PBEsol run on tetragonal Pb3Zn2Te5 (lead zinc telluride) (#119) finished: calculated band gap = 0.2 eV
DSH run on cubic RhPTe (#198) finished: calculated band gap = 1.0 eV